| Formula | System | Method | Largest Cl-Mo-H angle [degrees] |
|---|---|---|---|
| gaseous MoHCl3⁺ | doublet, cation of: trichlorohydridomolybdenum | ωB97X-D3(BJ) | 99 |